According to DFT-r2SCAN, monoclinic intermetallic RhPt3Sn4 in P2/m, No. 10 has an ω_p of 6.68 eV, a root mean square (RMS) electron velocity on the Fermi surface of 9.44 ×10⁵ m/s, a resistivity–mean free path product (ρλ) of 10.9 ×10⁻¹⁶ Ω m², a lowest plasma frequency ω_p of 5.33 eV, a largest principal plasma frequency of 7.57 eV and a ρλ product along the best axis of 8.29 ×10⁻¹⁶ Ω m². At the r²SCAN+rVV10 level, monoclinic CeYBr5 (cerium yttrium bromide) in P2_1/m, No. 11 shows a local magnetic moment on Ce of 1.30 Bohr magnetons and a local magnetic moment on Y of 0.17 Bohr magnetons. At the DFT-r2SCAN level, Ba3PaZr2O9 in P-3m1 shows a net magnetization of 0.07 μ_B/atom. At the r²SCAN+rVV10 level, cubic SrCa2F (strontium calcium fluoride) in Fd-3m, No. 227 shows an interband contribution to ε_2 at 3 eV of 2.3 and an interband contribution to ε_2 at 5 eV of 1.7. At the DFT-r2SCAN level, tetragonal intermetallic ScMn2Ga4 in I4/mmm, No. 139 shows a computed band-gap energy of 0.00 eV. According to DFT-r2SCAN, hexagonal ZrTaB4 (zirconium tantalum boride) in P6/mmm, No. 191 has a B–B nearest-neighbor distance of 1.80 Å, a Ta–B nearest-neighbor distance of 2.44 Å and a Zr–B nearest-neighbor distance of 2.53 Å. According to DFT-r2SCAN, orthorhombic CsTcF5 (cesium technetium fluoride) in Pmc2_1, No. 26 has a largest magnetic moment from the spin density integrated over an atomic sphere of 1.64 Bohr magnetons, a mean spin-splitting energy over the uppermost 1 eV of the occupied bands of 0.001 eV and an average spin splitting within 1 eV above the conduction band minimum of 0.00 eV. At the DFT-r2SCAN level, tetragonal LaCeSbO2 in I4mm, No. 107 shows a Ce–O nearest-neighbor distance of 2.32 Å, a La–O nearest-neighbor distance of 2.39 Å and a Ce–Sb nearest-neighbor distance of 3.53 Å. At the r²SCAN+U+rVV10 level, monoclinic ScInCrCl6 (scandium indium chromium chloride) in C2, No. 5 shows an electron effective mass at 5° from [101] of 3.2 mₑ, an electron effective mass at 6° from [10−1] of 13 mₑ and a m_e* along b of 14 mₑ. At the r²SCAN + spin-orbit coupling level, trigonal RbAgZrBr6 (rubidium silver zirconium bromide) in P-31c, No. 163 shows a SOC-induced valence-band spin splitting of 0.00 meV, a linear-in-k valence-band spin-splitting parameter of 0.00 eV Å, a spin-orbit-induced spin splitting in the conduction band of 0.00 meV and a spin-splitting coefficient α_CB of 0.00 eV Å. At the r²SCAN+U level, monoclinic Na2Mn(SO4)2 in C2/c, No. 15 shows a single-crystal elastic constant C11 of 88.2 GPa, a single-crystal elastic constant C12 of 32.7 GPa, a single-crystal elastic constant C13 of 28.3 GPa, a single-crystal elastic constant C22 of 74.0 GPa, a single-crystal elastic constant C23 of 29.0 GPa and a single-crystal elastic constant C33 of 82.6 GPa. According to DFT-r2SCAN, orthorhombic intermetallic MgCoIn in Pmmm, No. 47 has a d ln μ/d ln V of the magnetic moment μ of 1.34 and an incompressibility K of 69.7 GPa.